YCu2P2 [P-3m1, #164] by r²SCAN => transport spin polarization (negative if minority spins dominate) 0.00 %, lowest plasma frequency ωp along any direction 4.61 eV, max. eigenvalue of the ωp tensor 4.86 eV, bulk resistivity times mean free path, ρ0λ 12.8 10⁻¹⁶ Ω m², resistivity–mean free path product along the most favorable axis 12.6 10⁻¹⁶ Ω m², resistivity–mean free path product along the least favorable axis 12.9 10⁻¹⁶ Ω m²
Ca2Rh3Ge [R-3m] by r²SCAN => transport spin polarization (negative if minority spins dominate) 0.00 %, lowest plasma frequency ωp along any direction 3.75 eV, max. eigenvalue of the ωp tensor 5.00 eV, bulk resistivity times mean free path, ρ0λ 15.0 10⁻¹⁶ Ω m², resistivity–mean free path product along the most favorable axis 11.6 10⁻¹⁶ Ω m², resistivity–mean free path product along the least favorable axis 17.7 10⁻¹⁶ Ω m²
Nb3Au2 [I4/mmm, #139] by r²SCAN => transport spin polarization (negative if minority spins dominate) 0.00 %, lowest plasma frequency ωp along any direction 3.53 eV, max. eigenvalue of the ωp tensor 4.52 eV, bulk resistivity times mean free path, ρ0λ 12.4 10⁻¹⁶ Ω m², resistivity–mean free path product along the most favorable axis 10.9 10⁻¹⁶ Ω m², resistivity–mean free path product along the least favorable axis 17.0 10⁻¹⁶ Ω m²
Pt2S3 [R-3m, #166] by r2SCAN+rVV10 => transport spin polarization (negative if minority spins dominate) 0.00 %, r.m.s. velocity on the Fermi surface 4.98 10⁵ m/s, lowest plasma frequency ωp along any direction 0.64 eV, bulk resistivity times mean free path, ρ0λ 33.3 10⁻¹⁶ Ω m², resistivity–mean free path product along the most favorable axis 22.7 10⁻¹⁶ Ω m², resistivity–mean free path product along the least favorable axis 500.4 10⁻¹⁶ Ω m²
TlSe-type In0.5Ga0.5Te by r2SCAN+rVV10 => transport spin polarization (negative if minority spins dominate) 0.00 %, r.m.s. velocity on the Fermi surface 2.76 10⁵ m/s, lowest plasma frequency ωp along any direction 0.39 eV, bulk resistivity times mean free path, ρ0λ 429.8 10⁻¹⁶ Ω m², resistivity–mean free path product along the most favorable axis 336.0 10⁻¹⁶ Ω m², resistivity–mean free path product along the least favorable axis 972.4 10⁻¹⁶ Ω m²
Hf4TaN4 [I4/m, #87] by r²SCAN => transport spin polarization (negative if minority spins dominate) 0.00 %, lowest plasma frequency ωp along any direction 2.90 eV, max. eigenvalue of the ωp tensor 4.05 eV, bulk resistivity times mean free path, ρ0λ 19.9 10⁻¹⁶ Ω m², resistivity–mean free path product along the most favorable axis 16.6 10⁻¹⁶ Ω m², resistivity–mean free path product along the least favorable axis 33.1 10⁻¹⁶ Ω m²
Co2NiGe2 [Pmma, #51] by r²SCAN => transport spin polarization (negative if minority spins dominate) 4 %, lowest plasma frequency ωp along any direction 2.50 eV, max. eigenvalue of the ωp tensor 6.14 eV, bulk resistivity times mean free path, ρ0λ 12.7 10⁻¹⁶ Ω m², resistivity–mean free path product along the most favorable axis 6.1 10⁻¹⁶ Ω m², resistivity–mean free path product along the least favorable axis 28.9 10⁻¹⁶ Ω m²
NiPdSi2 [Pmc2_1, #26] by r²SCAN => transport spin polarization (negative if minority spins dominate) 0.00 %, lowest plasma frequency ωp along any direction 4.35 eV, max. eigenvalue of the ωp tensor 5.82 eV, bulk resistivity times mean free path, ρ0λ 14.2 10⁻¹⁶ Ω m², resistivity–mean free path product along the most favorable axis 10.8 10⁻¹⁶ Ω m², resistivity–mean free path product along the least favorable axis 19.7 10⁻¹⁶ Ω m²
KSn4S8 [C2/m, #12] by r2SCAN+rVV10 => transport spin polarization (negative if minority spins dominate) 0.00 %, r.m.s. velocity on the Fermi surface 4.94 10⁵ m/s, lowest plasma frequency ωp along any direction 0.06 eV, bulk resistivity times mean free path, ρ0λ 46.6 10⁻¹⁶ Ω m², resistivity–mean free path product along the most favorable axis 31.0 10⁻¹⁶ Ω m², ωp,a 2.80 eV
cubic perovskite BaNbO3 [Pm-3m, #221] by r2SCAN+rVV10 => transport spin polarization (negative if minority spins dominate) 0.00 %, r.m.s. velocity on the Fermi surface 6.91 10⁵ m/s, lowest plasma frequency ωp along any direction 4.73 eV, bulk resistivity times mean free path, ρ0λ 15.1 10⁻¹⁶ Ω m², resistivity–mean free path product along the most favorable axis 15.1 10⁻¹⁶ Ω m², resistivity–mean free path product along the least favorable axis 15.1 10⁻¹⁶ Ω m²
orthorhombic PtSi [Pnma] by r²SCAN => transport spin polarization (negative if minority spins dominate) 0.00 %, lowest plasma frequency ωp along any direction 4.59 eV, max. eigenvalue of the ωp tensor 5.00 eV, bulk resistivity times mean free path, ρ0λ 17.1 10⁻¹⁶ Ω m², resistivity–mean free path product along the most favorable axis 15.3 10⁻¹⁶ Ω m², resistivity–mean free path product along the least favorable axis 19.2 10⁻¹⁶ Ω m²
Y4AsSe3 [I4/mmm, #139] by r²SCAN => transport spin polarization (negative if minority spins dominate) 0.00 %, lowest plasma frequency ωp along any direction 3.64 eV, max. eigenvalue of the ωp tensor 5.59 eV, bulk resistivity times mean free path, ρ0λ 15.8 10⁻¹⁶ Ω m², resistivity–mean free path product along the most favorable axis 13.1 10⁻¹⁶ Ω m², resistivity–mean free path product along the least favorable axis 26.9 10⁻¹⁶ Ω m²
MgCu2 [Fd-3m] by r2SCAN+rVV10 => transport spin polarization (negative if minority spins dominate) 0.00 %, r.m.s. velocity on the Fermi surface 9.35 10⁵ m/s, lowest plasma frequency ωp along any direction 7.86 eV, bulk resistivity times mean free path, ρ0λ 7.9 10⁻¹⁶ Ω m², resistivity–mean free path product along the most favorable axis 7.9 10⁻¹⁶ Ω m², resistivity–mean free path product along the least favorable axis 7.9 10⁻¹⁶ Ω m²
Ca2PtZn [Amm2, #38] by r²SCAN => transport spin polarization (negative if minority spins dominate) 0.00 %, lowest plasma frequency ωp along any direction 3.46 eV, max. eigenvalue of the ωp tensor 5.34 eV, bulk resistivity times mean free path, ρ0λ 16.7 10⁻¹⁶ Ω m², resistivity–mean free path product along the most favorable axis 11.9 10⁻¹⁶ Ω m², resistivity–mean free path product along the least favorable axis 22.3 10⁻¹⁶ Ω m²
Sc2TaCo3 [P-3m1] by r2SCAN+rVV10 => transport spin polarization (negative if minority spins dominate) 59 %, r.m.s. velocity on the Fermi surface 4.73 10⁵ m/s, lowest plasma frequency ωp along any direction 3.68 eV, bulk resistivity times mean free path, ρ0λ 17.8 10⁻¹⁶ Ω m², resistivity–mean free path product along the most favorable axis 16.7 10⁻¹⁶ Ω m², resistivity–mean free path product along the least favorable axis 18.3 10⁻¹⁶ Ω m²
L12 NbRu3 [Pm-3m] by r²SCAN => transport spin polarization (negative if minority spins dominate) 0.00 %, lowest plasma frequency ωp along any direction 7.86 eV, max. eigenvalue of the ωp tensor 7.86 eV, bulk resistivity times mean free path, ρ0λ 4.9 10⁻¹⁶ Ω m², resistivity–mean free path product along the most favorable axis 4.9 10⁻¹⁶ Ω m², resistivity–mean free path product along the least favorable axis 4.9 10⁻¹⁶ Ω m²
TiV3N4 [Pm-3m, #221] by r²SCAN => transport spin polarization (negative if minority spins dominate) 0.00 %, lowest plasma frequency ωp along any direction 2.42 eV, max. eigenvalue of the ωp tensor 2.42 eV, bulk resistivity times mean free path, ρ0λ 19.0 10⁻¹⁶ Ω m², resistivity–mean free path product along the most favorable axis 19.0 10⁻¹⁶ Ω m², resistivity–mean free path product along the least favorable axis 19.0 10⁻¹⁶ Ω m²
CaAu4Ge2 [Cmmm, #65] by r²SCAN => transport spin polarization (negative if minority spins dominate) 0.00 %, lowest plasma frequency ωp along any direction 5.58 eV, max. eigenvalue of the ωp tensor 6.36 eV, bulk resistivity times mean free path, ρ0λ 12.5 10⁻¹⁶ Ω m², resistivity–mean free path product along the most favorable axis 11.8 10⁻¹⁶ Ω m², resistivity–mean free path product along the least favorable axis 14.1 10⁻¹⁶ Ω m²
MoRu3 [P-6m2, #187] by r²SCAN => transport spin polarization (negative if minority spins dominate) 0.00 %, lowest plasma frequency ωp along any direction 6.34 eV, max. eigenvalue of the ωp tensor 7.35 eV, bulk resistivity times mean free path, ρ0λ 5.6 10⁻¹⁶ Ω m², resistivity–mean free path product along the most favorable axis 5.2 10⁻¹⁶ Ω m², resistivity–mean free path product along the least favorable axis 6.9 10⁻¹⁶ Ω m²
Hf3Te [I-4] by r²SCAN => transport spin polarization (negative if minority spins dominate) 0.00 %, lowest plasma frequency ωp along any direction 1.17 eV, max. eigenvalue of the ωp tensor 1.60 eV, bulk resistivity times mean free path, ρ0λ 44.4 10⁻¹⁶ Ω m², resistivity–mean free path product along the most favorable axis 38.0 10⁻¹⁶ Ω m², resistivity–mean free path product along the least favorable axis 67.0 10⁻¹⁶ Ω m²
TiCu2P [I41/amd] by r²SCAN => transport spin polarization (negative if minority spins dominate) 0.00 %, lowest plasma frequency ωp along any direction 2.71 eV, max. eigenvalue of the ωp tensor 3.31 eV, bulk resistivity times mean free path, ρ0λ 17.6 10⁻¹⁶ Ω m², resistivity–mean free path product along the most favorable axis 15.5 10⁻¹⁶ Ω m², resistivity–mean free path product along the least favorable axis 24.0 10⁻¹⁶ Ω m²
BaCu [Cmcm] by r2SCAN+rVV10 => transport spin polarization (negative if minority spins dominate) 0.00 %, r.m.s. velocity on the Fermi surface 4.66 10⁵ m/s, lowest plasma frequency ωp along any direction 3.14 eV, bulk resistivity times mean free path, ρ0λ 20.8 10⁻¹⁶ Ω m², resistivity–mean free path product along the most favorable axis 17.6 10⁻¹⁶ Ω m², resistivity–mean free path product along the least favorable axis 23.4 10⁻¹⁶ Ω m²
K3Sr3Zn [Imm2] by r²SCAN => transport spin polarization (negative if minority spins dominate) 0.00 %, lowest plasma frequency ωp along any direction 2.35 eV, max. eigenvalue of the ωp tensor 2.66 eV, bulk resistivity times mean free path, ρ0λ 32.7 10⁻¹⁶ Ω m², resistivity–mean free path product along the most favorable axis 28.0 10⁻¹⁶ Ω m², resistivity–mean free path product along the least favorable axis 43.3 10⁻¹⁶ Ω m²
Ta2CoSi2 [C2/m, #12] by r2SCAN+rVV10 => transport spin polarization (negative if minority spins dominate) 0.00 %, r.m.s. velocity on the Fermi surface 2.90 10⁵ m/s, lowest plasma frequency ωp along any direction 1.86 eV, bulk resistivity times mean free path, ρ0λ 37.8 10⁻¹⁶ Ω m², resistivity–mean free path product along the most favorable axis 29.1 10⁻¹⁶ Ω m², resistivity–mean free path product along the least favorable axis 45.9 10⁻¹⁶ Ω m²
Heusler Ni2HfAl [Fm-3m] by r²SCAN => transport spin polarization (negative if minority spins dominate) 0.00 %, lowest plasma frequency ωp along any direction 4.79 eV, max. eigenvalue of the ωp tensor 4.79 eV, bulk resistivity times mean free path, ρ0λ 9.4 10⁻¹⁶ Ω m², resistivity–mean free path product along the most favorable axis 9.4 10⁻¹⁶ Ω m², resistivity–mean free path product along the least favorable axis 9.4 10⁻¹⁶ Ω m²
TlSn2Te3 [P-3m1] by r2SCAN+rVV10 => transport spin polarization (negative if minority spins dominate) 0.00 %, r.m.s. velocity on the Fermi surface 5.47 10⁵ m/s, lowest plasma frequency ωp along any direction 3.36 eV, bulk resistivity times mean free path, ρ0λ 24.1 10⁻¹⁶ Ω m², resistivity–mean free path product along the most favorable axis 22.8 10⁻¹⁶ Ω m², resistivity–mean free path product along the least favorable axis 24.8 10⁻¹⁶ Ω m²
TaRu3 [Pm-3m, #221] by r²SCAN => transport spin polarization (negative if minority spins dominate) 0.00 %, lowest plasma frequency ωp along any direction 7.90 eV, max. eigenvalue of the ωp tensor 7.90 eV, bulk resistivity times mean free path, ρ0λ 5.0 10⁻¹⁶ Ω m², resistivity–mean free path product along the most favorable axis 5.0 10⁻¹⁶ Ω m², resistivity–mean free path product along the least favorable axis 5.0 10⁻¹⁶ Ω m²
CsTl4Sb2 [R-3m, #166] by r2SCAN+rVV10 => transport spin polarization (negative if minority spins dominate) 0.00 %, r.m.s. velocity on the Fermi surface 6.15 10⁵ m/s, lowest plasma frequency ωp along any direction 1.20 eV, bulk resistivity times mean free path, ρ0λ 28.6 10⁻¹⁶ Ω m², resistivity–mean free path product along the most favorable axis 20.5 10⁻¹⁶ Ω m², resistivity–mean free path product along the least favorable axis 138.3 10⁻¹⁶ Ω m²
CaRhP [P2_13, #198] by r²SCAN => transport spin polarization (negative if minority spins dominate) 0.00 %, lowest plasma frequency ωp along any direction 2.48 eV, max. eigenvalue of the ωp tensor 2.48 eV, bulk resistivity times mean free path, ρ0λ 37.9 10⁻¹⁶ Ω m², resistivity–mean free path product along the most favorable axis 37.9 10⁻¹⁶ Ω m², resistivity–mean free path product along the least favorable axis 37.9 10⁻¹⁶ Ω m²
Ba5AlI4 [I4/m, #87] by r²SCAN => transport spin polarization (negative if minority spins dominate) 0.00 %, lowest plasma frequency ωp along any direction 1.64 eV, max. eigenvalue of the ωp tensor 2.05 eV, bulk resistivity times mean free path, ρ0λ 63.0 10⁻¹⁶ Ω m², resistivity–mean free path product along the most favorable axis 50.1 10⁻¹⁶ Ω m², resistivity–mean free path product along the least favorable axis 72.3 10⁻¹⁶ Ω m²
Ta3GeC2 [P6_3/mmc, #194] by r²SCAN => transport spin polarization (negative if minority spins dominate) 0.00 %, lowest plasma frequency ωp along any direction 4.60 eV, max. eigenvalue of the ωp tensor 4.84 eV, bulk resistivity times mean free path, ρ0λ 13.2 10⁻¹⁶ Ω m², resistivity–mean free path product along the most favorable axis 12.4 10⁻¹⁶ Ω m², resistivity–mean free path product along the least favorable axis 15.1 10⁻¹⁶ Ω m²
Cs2Sb3Te6 [C2/m, #12] by r2SCAN+rVV10 => transport spin polarization (negative if minority spins dominate) 0.00 %, r.m.s. velocity on the Fermi surface 3.49 10⁵ m/s, lowest plasma frequency ωp along any direction 0.43 eV, bulk resistivity times mean free path, ρ0λ 52.0 10⁻¹⁶ Ω m², resistivity–mean free path product along the most favorable axis 35.1 10⁻¹⁶ Ω m², resistivity–mean free path product along the least favorable axis 909.1 10⁻¹⁶ Ω m²